DFT results

Tetrakis(dimethylamido)molybdenum adsorbed on a full inhibitor layer of bis(dimethylamino)dimethylsilane (bound by SiMe2(NMe2)2 + H* → SiC4H12N* + C2H7N; 1.8 per nm²), less one molecule per cell, on a-Al2O3 with a surface OH coverage of 7.2 per nm² (surface cell area 1.11 nm²) was studied in r²SCAN+rVV10 (remark: its electronic state is in doubt; one patch of a glass that a learned potential made; the slab has a lower form), where its shortest Mo–O distance between the molecule and the surface (Mo in the molecule, O in the surface) equals 2.44 Å, its shortest N–Al distance between the molecule and the surface (N in the molecule, Al in the surface) equals 1.99 Å, its Mo height of the precursor above the pristine layer's top heavy atom equals -0.7 Å and its q_Bader of the adsorbed molecule equals -0.01 e.
Within r²SCAN+rVV10, MoOCl4 adsorbed on a-MoO3 with 4.1 OH/nm² (Mo native oxide model) (surface cell area 1.46 nm²) (remark: one patch of a glass that a learned potential made) is found to have a shortest Mo–O distance between the molecule and the surface (Mo in the molecule, O in the surface) of 2.36 Å, a shortest Cl–H distance between the molecule and the surface (Cl in the molecule, H in the surface) of 2.20 Å, a maximum fractional increase in the molecule's Mo-Cl bond length upon adsorption of 5 % and a q_Bader of the adsorbed molecule of 0.04 e.
MoO2Cl2 adsorbed on a full inhibitor layer of ethanol (bound by EtOH + OH* → C2H5O* + H2O; 3.4 per nm²) on amorphous WO3 with 4.1 OH/nm² (model of the native oxide on W) (surface cell area 1.46 nm²) was studied in r²SCAN+rVV10 (remark: one patch of a glass that a learned potential made), where its shortest Mo–O distance between the molecule and the surface (Mo in the molecule, O in the surface) equals 2.38 Å, its Mo height of the precursor above the pristine layer's top heavy atom equals 0.2 Å and its q_Bader of the adsorbed molecule equals -0.04 e.
Within r²SCAN+rVV10, MoO2Cl2 adsorbed on a-Ta2O5 with a surface OH coverage of 4.7 per nm² (surface cell area 1.27 nm²) (remark: includes a surface proton's move; one patch of a glass that a learned potential made; the slab has a lower form) is found to have a shortest Mo–O distance between the molecule and the surface (Mo in the molecule, O in the surface) of 1.90 Å, a shortest O–H distance between the molecule and the surface (O in the molecule, H in the surface) of 1.56 Å, a shortest Cl–H distance between the molecule and the surface (Cl in the molecule, H in the surface) of 1.97 Å, a maximum fractional increase in the molecule's Mo-Cl bond length upon adsorption of 9 % and a q_Bader of the adsorbed molecule of -0.27 e.
Within r²SCAN+rVV10, MoF6 adsorbed on amorphous TiO2 with 4.1 OH per nm² (1.46 nm² cell) (remark: one patch of a glass that a learned potential made) is found to have a shortest Mo–O distance between the molecule and the surface (Mo in the molecule, O in the surface) of 2.06 Å, a shortest F–Ti distance between the molecule and the surface (F in the molecule, Ti in the surface) of 2.13 Å, a shortest F–H distance between the molecule and the surface (F in the molecule, H in the surface) of 2.12 Å, a maximum fractional increase in the molecule's Mo-F bond length upon adsorption of 9 % and a q_Bader of the adsorbed molecule of -0.23 e.
Within r²SCAN+rVV10, MoO2Cl2 adsorbed on hydroxylated monoclinic ZrO2(-111) with 4.5 bridging OH nm⁻² (surface cell area 1.33 nm²) (remark: includes a rearrangement of the surface) is found to have a shortest Mo–O distance between the molecule and the surface (Mo in the molecule, O in the surface) of 2.00 Å, a shortest O–Zr distance between the molecule and the surface (O in the molecule, Zr in the surface) of 2.25 Å, a shortest Cl–Zr distance between the molecule and the surface (Cl in the molecule, Zr in the surface) of 2.89 Å, a maximum fractional increase in the molecule's Mo-Cl bond length upon adsorption of 14 % and a q_Bader of the adsorbed molecule of -0.31 e.
MoO2Cl2 adsorbed on a full inhibitor layer of (dimethylamino)trimethylsilane (bound by SiMe3(NMe2) + H* → SiC3H9* + C2H7N; 2.5 per nm²), less one molecule per cell, on amorphous HfO2 with 6.7 OH per nm² (1.19 nm² cell) was studied in r²SCAN+rVV10 (remark: one patch of a glass that a learned potential made), where its shortest Mo–O distance between the molecule and the surface (Mo in the molecule, O in the surface) equals 2.08 Å, its shortest O–Hf distance between the molecule and the surface (O in the molecule, Hf in the surface) equals 2.37 Å, its Mo height of the precursor above the pristine layer's top heavy atom equals -3.4 Å and its q_Bader of the adsorbed molecule equals -0.22 e.
MoCl5 adsorbed on amorphous SiO2 with a methylated surface, used as a model of SiOCH, having 2.8 Si-CH3 and 1.4 OH per square nanometer (surface cell area 1.45 nm²) was studied in r²SCAN+rVV10 (remark: one patch of a glass that a learned potential made; the slab may have a lower form), where its shortest Mo–O distance between the molecule and the surface (Mo in the molecule, O in the surface) equals 2.27 Å, its shortest Cl–H distance between the molecule and the surface (Cl in the molecule, H in the surface) equals 2.47 Å, its maximum fractional increase in the molecule's Mo-Cl bond length upon adsorption equals 5 % and its q_Bader of the adsorbed molecule equals -0.06 e.